| Formula | Symmetry | Case | Functional | Remark | Result |
|---|---|---|---|---|---|
| Ni2PtCo9 | P4/mmm, #123 | biaxially strained by +1.5% in the (001) plane | LDA | - | N(E) within ~0.4 eV of EF 1.206 states/eV per atom; DOS spin polarization near EF -54.99 %; largest atomic spin magnetic moment 1.669 Bohr magnetons |
| MnCdS2 | P-3m1, #164 | - | GGA-PBE | not the ground state | arithmetic mean of the Voigt and Reuss shear moduli 21.00 GPa; modulus of elasticity (Hill average) 57.70 GPa; C11 109.8 GPa; C12 59.55 GPa; C13 51.50 GPa; C33 142.1 GPa |